Simulation summary

IrPtGe (space group F4̄3m), neutral Pt self-interstitial (Ptᵢ), 24 atoms per supercell by rev-vdW-DF2 => density of states within about 0.4 eV of the Fermi level 0.342 states/eV per atom
CaNi₂Zn₃ (space group P6/mmm), Fe on the Ni site (Fe_Ni), 1/12 substitution by r2SCAN+rVV10 (remark: doubtful) => density of states within about 0.4 eV of the Fermi level 0.441 states/eV per atom
MgTiTa₂O₈ (space group C2), neutral O vacancy defect (Vac_O) (next to 2 Ta and 1 Ti), 48-atom cell, μ_i = μ_i(pure element) by LDA (remark: doubtful: it includes the strain energy of another functional's geometry) => formation energy 5.96 eV
MgSn₃O₄ (space group I4mm), two-dimensional crystal, number of layers: 1 by HSEsol => computed band gap 1.69 eV
NiAgF₂ (space group R3̄m) by PBEsol+DMFT => computed band gap 0.00 eV
Rh₄Cu (space group I4/m) by HSE (remark: doubtful: it includes the strain energy of another functional's geometry) => formation energy 0.04 eV/atom
BaPdInSn₂ (space group I4mm) by MACE-MPA-0 (machine-learned potential) => lowest optical phonon at the zone centre (negative if imaginary) 45.23 cm⁻¹
Hf₂Pt₂InBi (space group I4̄2d), neutral antisite Bi on the Pt sublattice (Bi_Pt), 24-atom cell, μ_i = μ_i(pure element) by GGA-PBEsol => formation energy 5.93 eV